DFT results

compound & case & theory & remark & Arrhenius activation energy of the reaction from the adsorbed state (250 °C) [eV] & log10 of the rate constant of the reaction from the adsorbed state in s⁻¹ (250 °C) & log10 of the reverse rate constant in s⁻¹ (250 °C) & log10 of the reaction probability per collision (250 °C) \\
\hline
amorphous SiO2 with 4.1 OH per nm² & reaction [CH3O3S]* + Hf(NMe2)4 → NMe2* + [CH3O3S]Hf(NMe2)3 (Hf(NMe2)4 = tetrakis(dimethylamido)hafnium) at a full inhibitor layer of methanesulfonic acid (bound by MeSO3H + OH* → CH3SO3* + H2O; 3.4 per nm²), 1.45 nm² cell, gas at 10 Pa & transition-state theory on rev-vdW-DF2//r²SCAN+rVV10 & not checked against measurements; an unconfirmed saddle; one patch of a glass that a learned potential made; the slab has a lower form; with estimated vibrations & 0.92 & 4.2 & -1.5 & -11.8 \\